Simulation summary

[DFT-PBE] orthorhombic Al2Ni (Immm), (001)-oriented surface, 12.0 Å film: work function = 4.11 eV
[revPBE] monoclinic Ni5Pd2 (C2/m), (100)-oriented surface, 8.3 Å film: density of states within about 0.2 eV of the Fermi level = 1.628 states/eV per atom, spin polarisation near the Fermi level = -79.10 %, largest spin moment on one atom = 0.814 μB
[DFT-r2SCAN] hexagonal BeNaSb (P63/mmc), B dopant on a Be site (B_{Be}), under -1.6% of biaxial strain in the (0001) plane, 1 in 8 (remark: doubtful): net spin moment of the cell = 0.997 μB
[DFT-PBEsol] tetragonal BiLa2O2 (I4/mmm), C dopant on an O site (C_{O}), 25% C: density of states within about 0.4 eV of the Fermi level = 0.529 states/eV per atom
[PBE+D3(BJ)] trigonal Se (P3121), substitutional Bi impurity (Bi_{Se}), 1 in 27: computed gap between filled and empty levels = 0.000 eV
[DFT-PBE] MgSiO3 (C2/m), neutral O vacancy (next to 1 Mg and 2 Si), 30-atom cell: computed widest gap near the Fermi level = 2.411 eV, computed gap between filled and empty levels = 2.411 eV [lab value: undoped MgSiO3 (enstatite, Pbca): band gap = 8.8 eV (300 K, normal-incidence specular reflectance)]
[DFT-PBEsol] cubic AlSb, (110)-oriented surface, 10.9 Å film: surface energy = 0.64 J/m2
[DFT-PBEsol] rhombohedral CdLi (R-3m), (10-10)-oriented surface, 5.2 Å film (remark: doubtful): density of states within about 0.2 eV of the Fermi level = 0.524 states/eV per atom
[r²SCAN+D3(BJ)] B2 AuZn: density of states within about 0.4 eV of the Fermi level = 0.229 states/eV per atom
[optB88-vdW] monoclinic NbS3SeSn (Cm) (remark: doubtful: it includes the strain energy of another functional's geometry): formation energy = -0.80 eV/atom
[WC] hcp Re (P63/mmc), (11-20) surface, 9.7 Å film: density of states within about 0.2 eV of the Fermi level = 0.708 states/eV per atom
[PBE+D3(BJ)] rhombohedral Al4As2Ga3P5 (R3m): computed widest gap near the Fermi level = 0.967 eV, computed gap between filled and empty levels = 0.967 eV